DFT results

Zn4Ta2O9 in P-3c1 was studied in r²SCAN, where its volume per atom equals 11 Å³ per atom.
Within r²SCAN+rVV10, rhombohedral Be2 Ge1 Te3 in R3m, no. 160 is found to have a volume per atom of 24 Å³ per atom.
Within r²SCAN+rVV10, trigonal P2 Sc3 Te1 in P-3m1, no. 164 is found to have a volume per atom of 21 Å³ per atom.
Within PBEsol, orthorhombic Au1 Na1 S1 in Ccc2, no. 37 is found to have a volume per atom of 23 Å³ per atom.
Within r²SCAN+rVV10, rhombohedral ordered GeTe0.75S0.25 in R3m, no. 160 is found to have a volume per atom of 26 Å³ per atom.
monoclinic Ge1 Hf1 La1 Nb1 O16 Zr4 in P2_1, no. 4 was studied in r²SCAN, where its volume per atom equals 12 Å³ per atom.
hexagonal Ni1 Re3 in P6_3/mmc, no. 194 was studied in r²SCAN, where its volume per atom equals 14 Å³ per atom.
Within r²SCAN, AgScSe2 in P-3m1 is found to have a volume per atom of 22 Å³ per atom.